[r²SCAN] GaAs (F-43m) with F on 3.12% of the As sites (6.9×10²⁰ cm⁻³), periodic array of neutral dopants, at the undoped r2SCAN lattice, second-lowest competing form, site symmetry -43m (remark: not checked against measurements): energy relative to the preferred form with site symmetry mm2 = 0.86 eV, mean nearest-neighbor distance of F = 2.337 Å, displacement of F from the lattice site = 0.00 Å